Calculated properties

- zircon-type ytterbium orthovanadate: MS2 spin moment of Yb 0.95 μB
- B2 YAu (Pm-3m), on the r2SCAN structure: RPA formation energy -0.86 eV/atom
- sillenite-type TiBi$_{12}$O$_{20}$, r2SCAN-optimized structure: PBE0 calculated least direct gap 4.65 eV
- α-cesium chloride: SCAN isotropic shear modulus 12.7 GPa, isotropic Young's modulus 32.0 GPa, isotropic Poisson's ratio 0.257, elastic constant C11 44.0 GPa, elastic constant C12 10.9 GPa, elastic constant C13 10.9 GPa [observed: shear modulus 9.91 GPa (CsCl type, 293 K, Hill average from single-crystal constants, ultrasonic pulse), Young's modulus 25.17 GPa (CsCl structure, polycrystal, 298 K, Voigt-Reuss-Hill average of single-crystal constants, from single-crystal elastic constants), Poisson's ratio 0.27 (cubic, polycrystal, 293 K), C11 36.64 GPa (CsCl type, single crystal, 298 K, adiabatic), C12 8.82 GPa (CsCl type, single crystal, 298 K, adiabatic)]
- Au2HfAl (Fm-3m): revTPSS formation energy -0.50 eV/atom
- cubic europium titanate: revPBE spin moment of Eu 6.65 μB
- rock-salt lanthanum monosulfide (Fm-3m, No. 225): vdW-DF-cx TO phonon at Γ 270 cm⁻¹
- barium disilicate (BaSi$_2$O$_5$) (Pnma, No. 62): PBE+D3 electronic permittivity 2.77